DFT results

[PBEsol] Si: the Si(001) surface with 1 Ge, 1 P and 3 H added, structure e02e2a: energy difference ΔE with respect to the starting configuration = -0.57 eV